Computed values

monoclinic ZrO2 (P21/c), vacancy of Zr, net spin 0 μB at charge -2 and 1 μB at charge -3, in a metastable form at charge -2 by HISS (remark: one charge is never the lowest (negative U); a lower electronic state was found; one vibration describes it poorly; from an extrapolated curve; such values missed their lab check) => Huang Rhys factor (charge -3, from the geometry of charge -2) 150